DFT results

formula; space group; case; method; remark; result
cubic AlIr; Pm-3m, cubic; iron diffusing by the vacancy mechanism, substitutional on the Ir site, paired with V_Ir; PBEsol on r2SCAN geometries; "the same calculation in r2SCAN missed its lab check; may not be converged with the cell's size; an upper bound"; activation energy for diffusion with a frozen-in vacancy concentration 4.76 eV
diffusion of Cl within the plane of the Σ3 (111)/[1-10] symmetric tilt GB of FCC Rh; -; -; GGA-PBEsol; the same calculation in r2SCAN missed its lab check; "energy barrier for migration along [1-10] of the pair formed by Cl on a Rh site and a Rh vacancy 2.08 eV; energy barrier for migration along [11-2] of the pair formed by Cl on a Rh site and a Rh vacancy 2.08 eV; Cl interstitial(cy) migration barrier along [1-10] 1.37 eV; Cl interstitial(cy) migration barrier along [11-2] 1.37 eV"
Al,W-codoped polar orthorhombic Hf0.5Zr0.5O2 (Pca2₁) with 6.25% Al and 3.12% W on the cation sites; -; fully relaxed, one Zr15Hf14Al2WO64 SQS, lowest unconstrained polarization switching pathway found for 32 f.u.; HSE06 on r2SCAN+rVV10 geometries; the saddle is unconfirmed; calculated bandgap (at the transition state) 4.18 eV
amorphous Ga-Zn mixed oxide with a molar Ga-to-Zn ratio of 2:1; -; "Zn atom (bonded to 4 O; 3.63 Å from the defect) at an O vacancy (charge 0; the missing O was bonded to 3 Ga; nearest metals Ga at 1.6 Å, Ga at 1.7 Å, Zn at 3.4 Å, Zn at 3.4 Å and Ga at 3.5 Å)"; r²SCAN; "not checked against measurements; a learned potential made the glass; includes a lasting rearrangement of the glass; with the core hole its sign may differ"; "initial-state chemical shift of the Zn 1s binding energy from its mean in the defect-free film 0.01 eV; ΔEB(Zn 1s, initial state) with respect to the same site in the defect-free cell 0.18 eV"
layered hexagonal GaN alloyed with Zn and Hf (16.7% and 16.7% of the cation sublattice, respectively), flat layers imposed; -; lattice-matched in plane to wurtzite (0001), biaxially strained by -2%, one SQS supercell (Ga32Zn8Hf8N48); r²SCAN; not checked against measurements; "a-axis length 3.200 Å; lattice parameter c 5.333 Å"
gas-phase oxidative addition TaHCp2 + Cl2 → TaHCp2Cl2; -; -; ωB97X-D3(BJ); -; "reaction entropy change ΔS at 298 K and a pressure of 1 bar -164.0 J/(mol K); zero-point energy difference (products minus reactants) 16.4 kJ/mol"
α-cristobalite SiO2(101) with 4.9 Q³ silanols/nm²; -; "C atom (in C8H17CoN2; bonded to 2 N and C) of the adsorbed product of the step O-H* + Co(iPr-amd)2 → O-Co(iPr-amd)* + HiPr-amd (iPr-amd = N,N'-diisopropylacetamidinato), at a coverage of 0.61/nm²"; r2SCAN ΔSCF on r2SCAN+rVV10 geometries; "not checked against measurements; the product may have lower forms"; C 1s binding-energy shift excluding final-state relaxation, relative to C coordinated to 4 H in gaseous CH4 3.34 eV
c-silicon; -; defect pair of a substitutional gold dopant and interstitial vanadium, charge +1, spin 1/2, about C2v symmetry, nucleus: V with 9 Si at 2.43 to 2.77 Å and 1 Au at 2.75 Å, part of the defect and with the most spin; DD-PBE0 on HSE06 geometries; "the ground state is unsure; may be spin-contaminated"; N↑ − N↓ in the atom's Voronoi cell 1.799 electrons
amorphous In-Ga mixed oxide with a molar In-to-Ga ratio of 2:1; -; "O atom (bonded to 1 In and 2 Ga; 2.96 Å from the defect) at interstitial H (charge -1; as a hydroxyl; nearest metals Ga at 2.4 Å, In at 2.7 Å, In at 2.8 Å, Ga at 2.8 Å and In at 3.0 Å)"; r²SCAN; "such values missed their lab check; a learned potential made the glass; it may ionize in a larger cell; metals trap two of the electrons, and in HSE06 such forms are almost never as stable as charge +1"; "C_Q(¹⁷O) 5.24 MHz; EFG tensor asymmetry 0.33"
α-Al2O3; R-3c; Ge on Al's site next to a vacancy of O, net spin 1 μB at charge -2 and 0 μB at charge -3; HISS; "the same atoms are lower as another defect; this method missed its lab check"; "(2-/3-) defect level above the top of the valence band 7.75 eV; (2-/3-) defect level below the bottom of the conduction band 1.70 eV"
hexagonal Ru (ruthenium); P63/mmc, hexagonal; interstitial N paired with W substituting for Ru, separated by 3.63 Å, 2 host atoms adjacent to both, 6 Ru around N, 96-site supercell; RPBE on rescaled r2SCAN geometries; "not checked against measurements; may not be converged with the k-mesh"; E_bind (> 0 attractive, < 0 repulsive) 0.024 eV
amorphous InGaZnO4 of low density (5.53 g/cm³); -; "O atom (bonded to 3 In and 1 Zn; 2.70 Å from the defect) at an O vacancy holding one H (charge -1; as H on metal; the missing O was bonded to 3 In and 1 Zn; nearest metals Zn at 2.1 Å, In at 2.3 Å, In at 2.5 Å, In at 2.5 Å and In at 2.8 Å)"; LAK on r2SCAN geometries; "such values missed their lab check; a learned potential made the glass; it may ionize in a larger cell; metals trap two of the electrons, and in HSE06 such forms are almost never as stable as charge +1"; C_Q(¹⁷O) -2.61 MHz
fluorinated monoclinic HfO2(-111) with 18.3 × 10¹⁴ F atoms/cm²; -; one impact of a neutral 25 eV Ar atom, incident at 55° from the normal, on a line that passes 1.61 Å from F 1.2 Å above the top and 1.79 Å from F 0.3 Å above the top, slab at 0 K, at the moment of the greatest force on the projectile; r2SCAN+rVV10 on r2SCAN geometries; "not checked against measurements; one trajectory, not a mean"; potential energy change ΔE_pot from the resting slab and far-off projectile 9.13 eV
bare Cu(111) surface; -; C atom (bonded to 3 H and C) of intact adsorbed C2H5, at a coverage of 1.14/nm²; PBEsol ΔSCF on r2SCAN+rVV10 geometries; -; EB(C 1s) (EF = 0, calibrated to one experimental line) 284.36 eV
Sc,W-codoped polar orthorhombic ZrO2 (Pca2₁) with 12.5% Sc and 6.25% W on the cation sites; -; relaxed lattice parameters and positions (zero stress), one Zr26Sc4W2O64 SQS, no configurational averaging; r2SCAN+rVV10; not checked against measurements; "K_VRH 186 GPa; GH 101 GPa"
wurtzite aluminum nitride; -; potassium substituting for aluminum (KAl), charge +1, spin 3/2, about C3v symmetry, nucleus: Al with 4 N at 1.88 to 1.90 Å, 3.25 Å from the atom with the most spin, mean of 3 alike; PBEsol on HSE06 geometries; "a state with opposed spins is lower; the ground state is unsure"; "aluminum-27 nuclear quadrupole coupling eQV_zz/h 1.77 MHz; N↑ − N↓ in the atom's Voronoi cell 0.000 electrons"
TiAl; P4/mmm; L10 structure, in biaxial tension in (110), equal strains in the plane, free along its normal; r²SCAN; -; "stored elastic energy when biaxially strained by 0.8% 1.5 meV/atom; stored elastic energy when biaxially strained by 2% 9.2 meV/atom; stored elastic energy when biaxially strained by 4% 35.8 meV/atom"
otherwise clean 2×1-reconstructed Si(001) with one C atom at the closest like top site that shares no bond with the site; -; "reaction SiH3* → SiH2* + H* (decomposition of an adsorbed fragment; the group's H moves to a surface Si atom that is three or more bonds from its site) at the two atoms of one dimer (Si-SiH3 and Si-H), 2.36 nm² supercell"; rev-vdW-DF2//r2SCAN+rVV10; "r2SCAN+rVV10 missed its lab check on barriers; a bare dimer is flat rather than buckled in some state; a lower path may exist; a spin crossing wasn't calculated; a structure isn't fully relaxed; its electronic state is in doubt"; "activation energy barrier (Ea) 1.04 eV; ΔE‡_rev 0.30 eV"
α-PbO2-type TiO2 with 2 In and 1 Mo both substituting for Ti per 16 formula units; -; lowest in energy of the arrangements tried, cell shape and volume relaxed; DFT-LDA; "the same calculation in r2SCAN+rVV10 missed its lab check; the rutile cell can't hold a distortion that may lower it; these methods wrongly put other TiO2 phases below rutile; the α-PbO2-type cell's phonons weren't tested"; energy with the rutile phase taken as zero -49.0 meV per formula unit
a single Ni adatom at a B step (with a triangular microfacet) of Ag(111); -; -; transition-state theory on r2SCAN+rVV10; this method missed its lab check on barriers; "jump rate per path over the step edge to the lower terrace at 25 °C 180000 s⁻¹; jump rate per path over the step edge to the lower terrace at 100 °C 4.8e+06 s⁻¹; jump rate per path over the step edge to the lower terrace at 250 °C 2e+08 s⁻¹; jump rate per path over the step edge to the lower terrace at 400 °C 1.6e+09 s⁻¹"
Co/Si-terminated CoSi2(110) with one Si atom 1.9 Å below the surface replaced by Ni; -; off-site relaxation of Ni; RPBE on rescaled rev-vdW-DF2 geometries; the same calculation in rev-vdW-DF2 missed its lab check on pure metals; "energy change on replacing one Si with Ni (solid Si and ferromagnetic solid Ni reservoirs) 0.67 eV; seg. energy (ref. like site at depth 3.8 Å, negative favors this site) -0.23 eV"
monoclinic ZrO2; P21/c; Nb on Zr's site next to Si on Zr's site, charge -1, spin 1, about C1 symmetry, nucleus: Nb with 7 O at 2.15 to 2.30 Å, part of the defect and with the most spin; PBEsol on HSE06 geometries; "transition-metal guests' couplings missed their lab check; much of the isotropic part may be the PAW potential's error; the PAW potential put a test molecule's isotropic part far off; the orbital term is left out, and may be large"; A_iso(⁹³Nb) -143 MHz
cubic Ge (germanium); Fd-3m, cubic; Li_i at the Lomer dislocation, Burgers vector 1/2⟨110⟩, line along ⟨110⟩, glide plane (001), core structure: 5/7 ring, one defect per 16.1 Å of line; HSE06 on r2SCAN geometries; "the same calculation in r2SCAN missed its lab check in Si; an electronic state is unsure; the crystal between the cell's cores is strongly sheared"; defect–dislocation binding energy for q = +1, positive for attraction 0.29 eV
gas-phase reaction Al(CH3)ClF + HF → AlClF2 + CH4; -; -; PW6B95-D3(BJ)//ωB97X-D3(BJ); -; H(products) − H(reactants) at 298 K -163.5 kJ/mol